First-principles data

compound & space group & functional & remark & ΔH_mix relative to CGe2Si5 (I-42m) and CGe2Pb5 (I-42m) [meV atom⁻¹] \\
\hline
CGe2Pb3Si2 & Cm & PBEsol+D3(BJ) & doubtful: it includes the strain energy of another functional's geometry & 120.9 \\